DFT results

We ran r2SCAN on monoclinic Ag2ZnSiSSe3 (#8) (-2.4% equibiaxial strain in (100)) and found that its cell volume per atom is 22.6 Å3/atom.
When Mg2Cu3Sb (R-3m) is calculated with PBEsol, the bulk modulus K is 88 GPa.
When rhombohedral Pd3TeS4Se (#146) is calculated with PBEsol+DMFT, the largest long-lived d-shell local moment in the paramagnetic state is 0.052 μ_B, the largest instantaneous d-shell magnetic moment is 0.960 μ_B and the effective mass enhancement is 1.037.
When rhombohedral Li2Zn3Al (#166) is calculated with PET-MAD-S 1.6 (machine-learned potential), the elastic stiffness coefficient c44 is 34.07 GPa, the Poisson's ratio (Voigt–Reuss–Hill average) is 0.236, the polycrystalline P-wave velocity is 5.048 km s⁻¹, the S-wave velocity of the polycrystalline material is 2.966 km s⁻¹ and the elastic Debye temperature θD is 390.3 K.
We ran r²SCAN+SOC on monoclinic ZrTiV4Mo6 (#12) and found that its DOS near EF (about ±0.4 eV) is 1.034 states/eV per atom.
We ran PBEsol on orthorhombic Cu2HgSiSe2Te2 (#42) and found that its ΔEf is -0.16 eV atom⁻¹.
We ran r2SCAN on orthorhombic Al5NP3As (#44) and found that its average electron effective mass is 0.33 m_e.
When orthorhombic In4Ga2P3Bi3 (#25) is calculated with HSE06, the ΔEf is -0.13 eV atom⁻¹.
When FePd2Pt (P4/mmm) is calculated with r2SCAN, the net spin moment is 1.15 μB per atom.
When hexagonal HfMoN2 (#174) is calculated with PET-OMAD-S (machine-learned potential), the cell volume per atom is 11.4 Å3/atom.
We ran PET-OMat-S (machine-learned potential) on MnCo (Pmma) (+0.5% biaxial strain in the (001) plane) (remark: without LO-TO splitting) and found that its top zone-centre optical mode is 282 1/cm.
We ran r²SCAN+D3(BJ)-ATM on ZnCdHg3STe4 (Cm) and found that its energy relative to the composition-weighted average of Cd2Hg3STe4 and Zn2Hg3STe4 in their Cm forms is 2.586 meV per atom.